Relaxed structures from a DFT study of interstitial H near the interface of Al2O3 on cation-terminated In0.5Ga0.5As(001)

They can include metastable forms and reference structures, such as a clean host or a free molecule. Learned potentials proposed many of the starting structures, and made any amorphous part.

A periodic cell (Al58As48Ga28H3In28O98, charge -1), relaxed in r2SCAN:
263
Lattice="11.849 0 0 0 11.7451 0 0.4268 0.5867 31.418" pbc="T T T"
In 6.531 5.637 0.023
In 0.462 0.121 0.067
Ga 9.098 3.144 0.1
O 7.884 10.608 0.133
Ga 2.67 3.318 0.243
In 11.438 6.609 0.274
In 6.138 0.073 0.462
Ga 2.909 9.179 0.86
Ga 8.98 9.283 0.851
As 4.396 4.744 1.507
As 7.66 1.82 1.655
As 10.267 4.715 1.657
As 7.543 7.473 1.741
As 1.692 1.673 1.822
As 1.558 7.471 1.824
As 10.559 10.783 1.883
As 4.432 10.632 2.004
In 0.06 3.22 3.126
In 5.936 3.276 3.08
Ga 9.034 0.37 3.223
Ga 3.121 6.085 3.182
Ga 8.894 6.079 3.242
In 6.011 8.966 3.287
In 0.093 9.117 3.318
Ga 3.017 0.35 3.395
As 1.714 4.636 4.617
As 7.656 10.54 4.613
As 4.481 1.796 4.707
As 10.325 1.834 4.71
As 7.539 4.63 4.688
As 4.352 7.583 4.725
As 10.311 7.57 4.665
As 1.7 10.546 4.787
In 6.058 0.243 6.128
Ga 3.062 3.217 6.15
In 0.117 6.122 6.103
Ga 8.974 9.072 6.129
In 11.903 0.304 6.171
Ga 8.94 3.223 6.184
In 5.995 6.131 6.178
Ga 3.041 9.071 6.223
As 7.611 1.722 7.635
As 1.691 1.76 7.607
As 4.409 4.654 7.637
As 10.359 4.675 7.593
As 1.661 7.589 7.629
As 7.607 7.624 7.606
As 4.444 10.544 7.611
As 10.32 10.535 7.609
Ga 3.06 0.274 9.049
Ga 9.007 6.151 9.049
Ga 8.973 0.251 9.103
In 6.023 3.198 9.123
In 11.928 3.2 9.107
Ga 3.043 6.124 9.077
In 6.003 9.065 9.111
In 11.903 9.061 9.099
As 4.419 1.7 10.543
As 7.673 4.691 10.517
As 4.409 7.554 10.53
As 1.671 10.57 10.488
As 10.35 1.706 10.57
As 1.679 4.678 10.556
As 10.34 7.566 10.576
As 7.611 10.527 10.565
Ga 2.984 9.046 11.927
Ga 3.028 3.162 11.983
Ga 9.013 3.232 12.021
In 6.061 6.124 12.032
Ga 8.951 9.028 12.033
In 11.946 0.229 12.055
In 6.051 0.283 12.051
In 11.942 6.101 12.092
As 4.383 10.482 13.349
As 4.497 4.531 13.392
As 1.635 1.784 13.491
As 7.652 1.8 13.491
H 4.583 7.512 13.48
As 1.595 7.713 13.486
As 10.312 10.483 13.473
As 10.377 4.621 13.587
As 7.635 7.58 13.555
Ga 3.591 6.605 14.38
Ga 3.044 11.955 14.744
Ga 9.017 0.285 14.892
In 5.957 9.113 14.928
In 5.966 3.127 15.035
Ga 9.057 6.146 15.053
In 11.704 8.946 15.084
In 11.935 3.18 15.184
As 2.184 4.509 16.093
As 1.576 10.612 16.199
As 4.548 1.319 16.332
As 7.495 10.745 16.295
As 7.675 4.522 16.484
As 4.473 7.583 16.498
As 10.402 1.514 16.551
As 10.407 7.377 16.735
Ga 2.857 9.072 17.546
Ga 8.799 9.081 17.463
Ga 3.128 2.77 17.579
In 6.476 6.436 17.741
Ga 8.898 2.814 17.987
In 0.523 0.384 18.069
In 1.616 5.784 18.152
O 1.511 7.855 18.213
In 6.148 12.075 18.281
O 7.419 8.142 18.397
O 1.656 2.093 18.612
O 7.863 1.502 18.937
O 4.333 3.344 18.934
H 9.636 3.695 19.029
O 2.931 10.066 19.058
O 8.742 10.173 19.125
O 3.352 6.013 19.527
O 4.409 0.726 19.625
Al 0.969 8.445 19.743
Al 7.25 9.296 19.735
O 5.787 10.273 19.689
O 0.814 4.67 19.777
Al 4.627 4.835 19.77
O 6.062 5.878 19.772
O 11.303 9.286 19.846
O 11.678 11.725 19.994
Al 1.198 2.965 20.071
Al 10.149 10.69 20.124
Al 4.082 10.801 20.124
Al 4.419 2.266 20.569
Al 8.042 1.512 20.745
O 11.932 7.134 20.695
O 11.511 2.532 20.817
O 6.314 2.256 20.913
O 2.321 8.36 20.919
Al 3.155 6.861 21.038
O 9.608 0.558 21.116
O 2.638 2.949 21.098
Al 0.509 5.568 21.247
O 7.224 8.238 21.204
Al 6.243 6.735 21.341
O 4.782 4.071 21.369
O 8.601 3.143 21.508
Al 10.923 8.46 21.467
O 9.537 9.709 21.534
Al 11.458 0.859 21.615
O 3.254 10.664 21.815
Al 10.333 3.32 21.926
Al 6.771 3.72 21.919
O 7.375 11.96 21.919
O 2.185 5.689 22
O 4.608 6.959 21.986
O 4.341 1.267 22.19
O 10.971 4.972 22.183
O 1.276 0.95 22.389
Al 3.115 4.095 22.435
O 6.972 5.474 22.357
Al 2.188 9.312 22.431
O 9.848 7.464 22.506
Al 8.434 8.631 22.548
O 0.356 9.169 22.52
Al 6.022 1.128 22.605
Al 9.011 11.489 22.79
Al 2.915 12.154 22.807
O 10.888 11.514 23.072
O 11.044 2.389 23.259
O 6.558 2.736 23.372
Al 10.293 6.064 23.466
O 1.629 3.782 23.599
O 2.889 8.125 23.604
O 4.188 4.772 23.704
O 8.521 10.017 23.742
Al 1.063 2.093 23.785
Al 3.812 6.578 23.816
O 8.861 1.191 23.938
O 7.585 7.726 23.872
Al 11.857 10.31 23.852
Al 7.295 6.017 24.049
O 1.833 10.373 24.086
O 8.977 5.211 24.238
O 6.189 0.49 24.376
O 2.821 1.327 24.355
O 11.765 6.392 24.419
Al 7.364 1.795 24.601
Al 1.195 5.133 24.721
O 5.282 6.828 24.747
Al 10.337 1.689 24.876
Al 2.419 8.997 25.079
Al 8.172 8.966 25.141
O 12.116 1.46 25.226
Al 5.069 4.669 25.244
O 2.639 5.97 25.247
O 11.039 9.587 25.235
O 6.827 4.814 25.255
O 6.355 9.568 25.423
O 9.483 7.597 25.569
Al 8.562 4.158 25.707
Al 11.413 7.799 25.701
O 10.256 3.372 25.779
Al 6.089 11.255 25.85
Al 3.712 1.484 25.879
Al 5.405 8.174 25.906
O 4.652 3.044 25.967
O 7.847 2.54 26.071
O 1.259 8.331 26.2
O 3.736 8.771 26.21
O 9.765 0.514 26.267
O 1.05 4.323 26.302
O 4.585 11.825 26.541
O 8.602 9.721 26.727
Al 10.296 10.526 26.704
Al 0.758 1.062 26.836
O 4.547 5.374 26.904
Al 2.636 5.121 27.015
O 11.159 6.581 27.043
O 2.412 1.507 27.121
Al 11.435 3.677 27.085
Al 9.394 6.666 27.062
O 6.591 7.484 27.085
O 12.111 11.19 27.064
O 6.96 12.07 27.206
O 8.746 5.053 27.256
Al 8.477 1.289 27.362
Al 2.611 8.113 27.587
Al 4.873 3.676 27.736
O 11.565 2.08 27.864
O 1.934 6.469 27.976
Al 5.616 6.342 28.127
Al 7.641 8.844 28.055
O 3.118 3.825 28.204
O 10.836 9.46 28.211
Al 12.124 6.217 28.444
O 4.18 7.575 28.397
Al 5.43 12.121 28.357
O 4.928 2.106 28.472
O 8.822 2.672 28.537
O 6.287 4.622 28.468
O 8.877 7.47 28.478
O 6.07 9.717 28.458
Al 12.223 10.428 28.621
Al 8.032 4.226 28.72
O 11.764 4.506 28.681
O 1.971 9.537 28.682
Al 3.094 1.967 28.759
O 9.248 12.054 28.814
O 3.725 11.912 29.146
Al 10.568 1.423 29.224
Al 5.198 8.57 29.436
Al 10.007 8.483 29.466
O 8.451 9.509 29.535
O 6.19 7.118 29.746
O 11.448 7.193 29.676
O 11.757 11.783 29.718
Al 3.033 10.484 29.762
Al 8.086 11.169 29.792
O 6.531 12.041 29.832
O 1.726 2.139 29.909
Al 0.647 3.546 30.019
O 8.335 4.757 30.431
O 10.9 2.687 30.563
O 4.179 9.384 30.585
H 4.125 3.252 30.68
O 1.501 4.662 31.06
O 10.472 8.82 31.183
O 2.138 10.786 31.242

A periodic cell (Al58As48Ga28H3In28O98, charge -1), relaxed in r2SCAN:
263
Lattice="11.849 0 0 0 11.7451 0 0.4268 0.5867 31.418" pbc="T T T"
In 6.538 5.64 0.024
In 0.478 0.117 0.072
Ga 9.108 3.14 0.099
O 7.892 10.603 0.131
Ga 2.681 3.32 0.247
In 11.44 6.617 0.277
In 6.149 0.075 0.457
Ga 2.928 9.179 0.865
Ga 8.99 9.285 0.857
As 4.399 4.754 1.516
As 7.667 1.823 1.659
As 10.272 4.719 1.659
As 7.548 7.48 1.747
As 1.697 1.681 1.828
As 1.564 7.478 1.829
As 10.565 10.788 1.89
As 4.443 10.642 2.007
In 0.069 3.233 3.131
In 5.946 3.288 3.084
Ga 9.041 0.378 3.234
Ga 3.123 6.095 3.197
Ga 8.899 6.084 3.245
In 6.025 8.984 3.294
In 0.105 9.126 3.327
Ga 3.026 0.361 3.398
As 1.708 4.65 4.638
As 7.657 10.562 4.636
As 4.484 1.813 4.712
As 10.329 1.853 4.718
As 7.545 4.642 4.699
As 4.362 7.605 4.728
As 10.309 7.585 4.667
As 1.708 10.565 4.795
In 6.06 0.279 6.15
In 0.095 6.136 6.12
Ga 8.981 9.085 6.142
In 11.909 0.326 6.178
Ga 3.066 3.229 6.161
Ga 8.945 3.238 6.202
In 6.003 6.155 6.183
Ga 3.057 9.097 6.227
As 1.694 1.774 7.629
As 4.417 4.675 7.634
As 10.336 4.699 7.632
As 1.66 7.617 7.612
As 7.622 7.635 7.625
As 4.447 10.579 7.632
As 10.324 10.561 7.616
As 7.609 1.756 7.668
Ga 3.038 6.149 9.047
Ga 3.058 0.295 9.09
Ga 8.976 0.27 9.117
In 11.931 3.225 9.116
Ga 8.963 6.144 9.122
In 6.029 9.1 9.109
In 11.929 9.1 9.089
In 6.053 3.279 9.156
As 4.434 1.76 10.545
As 4.393 7.597 10.48
As 1.667 10.581 10.541
As 10.334 1.748 10.579
As 1.687 4.721 10.552
As 10.382 7.592 10.559
As 7.638 10.534 10.598
As 7.547 4.822 10.659
In 6.064 0.33 12.035
Ga 3.047 3.229 11.981
Ga 8.965 3.289 11.992
Ga 9.04 9.042 12.04
Ga 3.052 9.064 11.957
In 11.939 0.283 12.066
In 11.976 6.163 12.098
In 5.88 6.379 12.282
H 4.885 7.692 13.409
As 4.381 10.582 13.351
As 1.655 1.843 13.471
As 7.664 1.822 13.49
As 4.405 4.606 13.509
As 10.411 4.624 13.539
As 10.349 10.512 13.508
As 7.843 7.567 13.603
As 1.715 7.662 13.552
Ga 3.078 0.324 14.733
In 5.846 8.909 14.712
Ga 3.076 6.112 14.942
Ga 8.957 11.997 14.914
In 5.999 3.185 15.009
In 11.935 3.195 15.113
Ga 9.136 6.063 15.073
In 11.841 8.998 15.06
As 1.647 10.712 16.2
As 7.359 10.669 16.206
As 4.501 1.491 16.336
As 10.366 1.552 16.494
As 7.696 4.545 16.506
As 1.756 4.712 16.49
As 4.487 7.512 16.464
As 10.419 7.463 16.707
Ga 2.924 9.065 17.421
Ga 8.739 9.135 17.455
Ga 3.074 2.93 17.618
In 6.47 6.429 17.789
In 0.448 0.484 18.002
Ga 8.895 2.818 17.991
In 6.124 0.357 18.222
O 1.544 8.019 18.163
In 0.505 6.203 18.299
O 7.42 8.147 18.4
O 1.637 2.124 18.587
O 7.864 1.498 18.917
O 4.347 3.344 18.941
H 9.666 3.692 19.018
O 2.827 10.046 19.099
O 8.761 10.181 19.098
O 3.384 6.03 19.519
O 4.387 0.702 19.594
Al 1.376 9.005 19.591
Al 7.25 9.294 19.749
O 5.746 10.225 19.679
O 0.753 4.635 19.77
Al 4.6 4.852 19.778
O 6.097 5.833 19.793
O 11.523 9.346 19.838
O 11.683 11.768 19.94
Al 1.18 2.966 20.065
Al 10.208 10.648 20.103
Al 4.078 10.795 20.139
O 11.822 6.973 20.487
Al 4.413 2.255 20.551
Al 8.042 1.486 20.73
O 11.5 2.506 20.824
O 6.31 2.222 20.897
Al 3.127 6.829 20.997
O 2.295 8.337 20.954
O 9.607 0.501 21.106
O 2.629 2.936 21.085
O 7.231 8.215 21.197
Al 0.497 5.524 21.25
Al 11.037 8.356 21.336
O 4.784 4.039 21.37
Al 6.231 6.722 21.352
O 9.614 9.556 21.403
O 8.602 3.107 21.497
Al 11.46 0.84 21.605
O 3.231 10.634 21.805
Al 10.331 3.291 21.94
Al 6.744 3.705 21.901
O 7.378 11.94 21.914
O 2.162 5.675 22.003
O 4.585 6.942 21.986
O 4.34 1.223 22.164
O 10.994 4.917 22.232
O 1.278 0.928 22.382
Al 3.111 4.084 22.426
O 6.964 5.452 22.358
O 9.928 7.407 22.476
Al 8.524 8.565 22.491
O 0.369 9.066 22.524
Al 2.19 9.265 22.471
Al 6.021 1.11 22.594
Al 9.013 11.502 22.793
Al 2.912 12.13 22.803
O 10.895 11.455 23.024
O 11.043 2.342 23.262
O 6.557 2.715 23.356
Al 10.315 6.036 23.482
O 1.642 3.75 23.604
O 2.912 8.109 23.636
O 4.193 4.757 23.695
O 8.581 9.976 23.666
Al 1.064 2.067 23.781
Al 3.837 6.565 23.791
O 7.635 7.698 23.835
Al 11.836 10.236 23.816
O 8.869 1.172 23.947
Al 7.309 5.997 24.042
O 1.816 10.337 24.078
O 8.986 5.186 24.242
O 6.198 0.473 24.368
O 2.831 1.293 24.351
O 11.786 6.365 24.44
Al 7.363 1.786 24.593
Al 1.217 5.109 24.722
O 5.307 6.815 24.733
Al 10.344 1.683 24.895
Al 8.204 8.949 25.092
Al 2.428 8.985 25.099
O 12.123 1.448 25.23
Al 5.07 4.662 25.239
O 11.048 9.561 25.236
O 6.831 4.797 25.251
O 2.661 5.944 25.252
O 6.378 9.552 25.388
O 9.501 7.572 25.558
Al 8.565 4.146 25.711
Al 11.43 7.772 25.703
O 10.264 3.36 25.789
Al 6.105 11.235 25.843
Al 3.724 1.468 25.874
Al 5.421 8.165 25.889
O 4.657 3.033 25.962
O 7.856 2.525 26.063
O 1.27 8.315 26.217
O 3.754 8.76 26.221
O 9.777 0.501 26.272
O 1.064 4.304 26.306
O 4.6 11.808 26.535
O 8.614 9.706 26.692
Al 10.311 10.509 26.696
Al 0.771 1.048 26.837
O 4.56 5.364 26.905
Al 2.647 5.108 27.016
O 2.425 1.493 27.118
Al 11.449 3.665 27.09
O 11.166 6.566 27.053
Al 9.401 6.654 27.057
O 6.592 7.478 27.081
O 12.126 11.175 27.064
O 6.974 12.053 27.201
O 8.747 5.045 27.257
Al 8.486 1.281 27.365
Al 2.624 8.096 27.6
Al 4.885 3.665 27.733
O 11.578 2.067 27.868
O 1.943 6.452 27.984
Al 7.647 8.843 28.03
Al 5.622 6.336 28.129
O 3.132 3.812 28.206
O 10.84 9.454 28.21
O 4.186 7.561 28.414
O 6.07 9.715 28.437
Al 5.441 12.102 28.35
O 4.941 2.091 28.464
O 8.815 2.667 28.535
O 6.291 4.617 28.477
Al 12.132 6.206 28.452
O 8.882 7.468 28.465
Al 12.232 10.414 28.621
Al 8.035 4.222 28.723
O 11.773 4.494 28.687
O 1.98 9.524 28.692
Al 3.108 1.955 28.755
O 9.26 12.052 28.82
O 3.735 11.901 29.141
Al 10.59 1.405 29.23
Al 5.212 8.569 29.433
Al 10.006 8.479 29.46
O 8.451 9.507 29.515
O 6.208 7.12 29.745
O 11.452 7.188 29.679
O 11.773 11.768 29.723
Al 3.043 10.476 29.766
Al 8.096 11.165 29.791
O 6.539 12.03 29.829
O 1.741 2.13 29.91
Al 0.66 3.536 30.022
O 8.344 4.755 30.434
O 10.911 2.676 30.566
O 4.198 9.384 30.588
H 4.141 3.254 30.689
O 1.51 4.656 31.061
O 10.469 8.821 31.178
O 2.154 10.784 31.248

A periodic cell (Al58As48Ga28H3In28O98, charge -1), relaxed in r2SCAN:
263
Lattice="11.849 0 0 0 11.7451 0 0.4268 0.5867 31.418" pbc="T T T"
In 6.537 5.633 0.025
In 0.479 0.109 0.075
Ga 9.104 3.132 0.099
O 7.891 10.596 0.133
Ga 2.68 3.31 0.248
In 11.439 6.606 0.277
In 6.146 0.064 0.46
Ga 2.925 9.169 0.866
Ga 8.987 9.276 0.858
As 4.399 4.741 1.515
As 7.665 1.811 1.659
As 10.272 4.707 1.658
As 7.549 7.468 1.75
As 1.699 1.669 1.829
As 1.563 7.464 1.828
As 10.565 10.775 1.89
As 4.442 10.628 2.01
In 0.062 3.213 3.13
In 5.94 3.269 3.084
Ga 9.039 0.365 3.232
Ga 3.122 6.08 3.196
Ga 8.906 6.074 3.246
In 6.018 8.963 3.295
In 0.098 9.107 3.326
Ga 3.024 0.346 3.4
As 1.703 4.633 4.63
As 7.659 10.538 4.627
As 4.482 1.793 4.718
As 10.331 1.829 4.723
As 7.547 4.625 4.687
As 4.356 7.585 4.734
As 10.314 7.566 4.681
As 1.706 10.542 4.788
In 6.057 0.24 6.142
In 0.112 6.116 6.131
Ga 8.977 9.073 6.147
In 11.907 0.288 6.179
Ga 3.051 3.213 6.155
Ga 8.943 3.227 6.192
In 6.015 6.136 6.175
Ga 3.043 9.076 6.232
As 1.686 1.748 7.62
As 7.616 1.721 7.642
As 4.409 4.669 7.614
As 10.328 4.69 7.624
As 1.659 7.606 7.639
As 7.613 7.625 7.627
As 4.44 10.548 7.635
As 10.332 10.524 7.631
Ga 3.053 0.273 9.083
Ga 8.982 0.25 9.108
In 5.994 3.195 9.091
In 11.91 3.197 9.095
Ga 3.051 6.138 9.06
Ga 9.017 6.195 9.12
In 11.863 9.01 9.147
In 6.011 9.072 9.125
As 1.693 4.683 10.487
As 7.588 4.708 10.516
As 1.646 10.548 10.509
As 4.417 1.724 10.557
As 10.329 1.724 10.587
As 4.407 7.57 10.561
As 7.635 10.517 10.576
As 10.432 7.466 10.692
Ga 3.002 9.068 11.947
In 6.053 0.285 12.017
Ga 3.011 3.225 11.979
Ga 8.912 3.233 11.993
Ga 9 8.99 12.003
In 11.927 0.229 12.066
In 6.03 6.139 12.077
In 0.306 5.902 12.338
As 4.402 10.505 13.347
As 1.685 1.758 13.449
As 7.6 1.801 13.489
H 1.291 4.655 13.527
As 4.387 4.659 13.478
As 10.177 4.662 13.541
As 10.284 10.491 13.493
As 7.62 7.611 13.572
As 1.69 7.739 13.57
Ga 3.072 11.988 14.743
Ga 9.023 0.344 14.905
In 0.241 3.436 14.888
Ga 3.031 6.144 14.916
In 5.989 9.169 14.897
In 5.951 3.208 14.996
Ga 8.918 6.075 15.075
In 11.791 9.032 15.067
As 1.592 10.724 16.229
As 4.487 1.475 16.323
As 7.482 10.79 16.299
As 10.426 1.731 16.393
As 4.496 7.596 16.372
As 1.812 4.758 16.543
As 7.593 4.55 16.56
As 10.363 7.438 16.658
Ga 2.898 9.074 17.401
Ga 8.764 9.124 17.488
Ga 3.08 2.924 17.629
In 6.387 6.478 17.793
In 0.363 0.567 17.967
Ga 8.903 2.823 17.972
O 1.528 8.024 18.162
In 6.099 0.413 18.256
In 0.473 6.217 18.305
O 7.393 8.174 18.395
O 1.636 2.137 18.589
O 7.873 1.505 18.917
O 4.359 3.339 18.948
H 9.641 3.711 19.014
O 2.841 10.034 19.094
O 8.77 10.174 19.122
O 3.401 6.037 19.516
O 4.364 0.713 19.602
Al 1.381 9.018 19.588
O 5.749 10.257 19.682
O 0.75 4.643 19.772
Al 4.609 4.85 19.783
O 6.095 5.848 19.799
Al 7.243 9.312 19.756
O 11.531 9.356 19.856
O 11.676 11.784 19.922
Al 1.181 2.976 20.066
Al 10.217 10.654 20.114
Al 4.071 10.8 20.14
O 11.801 6.972 20.482
Al 4.406 2.261 20.565
Al 8.049 1.491 20.733
O 11.501 2.515 20.826
O 6.31 2.219 20.898
Al 3.13 6.831 20.994
O 2.287 8.334 20.954
O 9.611 0.509 21.111
O 2.63 2.945 21.088
O 7.229 8.227 21.2
Al 0.492 5.53 21.251
Al 11.037 8.36 21.344
O 4.788 4.04 21.375
Al 6.231 6.731 21.36
O 9.621 9.568 21.421
O 8.602 3.112 21.502
Al 11.464 0.846 21.6
O 3.226 10.633 21.804
Al 10.331 3.296 21.944
Al 6.746 3.706 21.903
O 7.383 11.94 21.913
O 2.159 5.679 21.999
O 4.583 6.949 21.991
O 4.34 1.221 22.17
O 10.993 4.921 22.237
O 1.28 0.933 22.379
Al 3.106 4.091 22.43
O 6.962 5.455 22.362
O 9.925 7.41 22.48
Al 8.524 8.571 22.496
O 0.369 9.059 22.536
Al 2.188 9.263 22.473
Al 6.023 1.107 22.594
Al 9.018 11.5 22.793
Al 2.909 12.128 22.807
O 10.902 11.457 23.022
O 11.043 2.346 23.265
O 6.557 2.712 23.356
Al 10.312 6.04 23.487
O 1.64 3.755 23.606
O 2.913 8.112 23.64
O 4.191 4.761 23.697
O 8.58 9.979 23.674
Al 1.063 2.069 23.782
Al 3.838 6.57 23.796
O 7.633 7.7 23.836
Al 11.837 10.238 23.82
O 8.872 1.171 23.947
Al 7.305 6 24.046
O 1.818 10.341 24.079
O 8.983 5.188 24.246
O 6.201 0.47 24.368
O 2.828 1.295 24.353
O 11.784 6.368 24.442
Al 7.365 1.784 24.592
Al 1.214 5.112 24.726
O 5.308 6.817 24.735
Al 10.344 1.684 24.897
Al 8.202 8.95 25.096
Al 2.428 8.989 25.102
O 12.123 1.448 25.231
Al 5.068 4.659 25.24
O 11.047 9.563 25.239
O 6.829 4.795 25.252
O 2.659 5.946 25.254
O 6.378 9.552 25.392
O 9.5 7.573 25.559
Al 8.563 4.145 25.712
Al 11.429 7.774 25.706
O 10.263 3.359 25.791
Al 6.105 11.235 25.844
Al 3.722 1.466 25.876
Al 5.421 8.165 25.893
O 4.655 3.031 25.963
O 7.855 2.523 26.062
O 1.27 8.317 26.219
O 3.753 8.761 26.223
O 9.777 0.501 26.275
O 1.062 4.304 26.308
O 4.6 11.807 26.534
O 8.614 9.706 26.696
Al 10.31 10.509 26.698
Al 0.771 1.046 26.838
O 4.559 5.362 26.905
Al 2.647 5.106 27.017
O 2.424 1.49 27.12
Al 11.448 3.663 27.093
O 11.165 6.565 27.053
Al 9.401 6.652 27.058
O 6.592 7.476 27.083
O 12.125 11.173 27.066
O 6.974 12.051 27.203
O 8.744 5.045 27.258
Al 8.485 1.28 27.366
Al 2.624 8.094 27.6
Al 4.883 3.662 27.734
O 11.577 2.064 27.87
O 1.943 6.45 27.985
Al 7.647 8.841 28.033
Al 5.621 6.333 28.129
O 3.131 3.809 28.207
O 10.841 9.45 28.211
O 4.186 7.558 28.414
O 6.07 9.712 28.439
Al 5.441 12.1 28.352
O 4.941 2.089 28.465
O 8.809 2.666 28.534
O 6.288 4.615 28.478
Al 12.132 6.203 28.452
O 8.881 7.465 28.467
Al 12.234 10.409 28.621
Al 8.032 4.221 28.723
O 11.772 4.491 28.689
O 1.982 9.521 28.693
Al 3.107 1.952 28.757
O 9.261 12.051 28.822
O 3.735 11.897 29.143
Al 10.595 1.397 29.232
Al 5.213 8.565 29.434
Al 10.007 8.475 29.462
O 8.452 9.505 29.517
O 6.208 7.115 29.746
O 11.452 7.184 29.679
O 11.774 11.762 29.725
Al 3.045 10.472 29.767
Al 8.097 11.163 29.793
O 6.539 12.026 29.831
O 1.739 2.124 29.911
Al 0.659 3.531 30.023
O 8.342 4.751 30.435
O 10.91 2.671 30.566
O 4.198 9.379 30.589
H 4.138 3.242 30.689
O 1.51 4.648 31.064
O 10.467 8.811 31.181
O 2.154 10.776 31.25
